Computed values

| crystal | space group | case | functional | longitudinal speed of sound [km/s] |
|---|---|---|---|---|
| beta-InSe | - | - | derived from strained cells' stresses (r²SCAN+rVV10) | 3.0 |
| hexagonal BiSrLi | P6₃/mmc | temperature: 600, bands: hse06, carriers: electrons, doping: 19 | derived from strained cells' stresses (r²SCAN) | 3.5 |
| Bi2GeTe4 | R-3m | temperature: 600, bands: hse06, carriers: holes, doping: 19 | derived from strained cells' stresses (r²SCAN+rVV10) | 2.9 |